Calculated properties

At the DFT-r2SCAN level, B interstitial in a metal–insulator–metal stack of amorphous Al2O3 with Ru(0001) electrodes (1.5 Å from the electrode's outer plane at interface 1, 10.5×10¹³ per cm²) (remark: one site in one model; only its sign was checked against measurements) shows a shift of the electron barrier (positive if the effective work function rises) of 0.01 eV. At the DFT-HSE06 level, interstitial O in a TiN(001)/a-Al2O3/TiN(001) stack (2.1 Å inside the electrode from interface 1, 8.6×10¹³ per cm²) (remark: one site in one model; the defect moves or rebonds away from this site; includes a wider rearrangement of the stack; only its sign was checked against measurements) shows a shift of the electron barrier (positive if the effective work function rises) of -0.03 eV. According to DFT-HSE06, W on Mo's site in a stack of amorphous Al2O3 between Mo(110) electrodes with 6.2 more O per nm² (in the electrode's outer plane at interface 1, at a site bonded to 6 Mo + 3 O, 8.9×10¹³ per cm²) (remark: one site in one model; another form of the defect shifts it differently; only its sign was checked against measurements) has a shift of the electron barrier (positive if the effective work function rises) of -0.02 eV.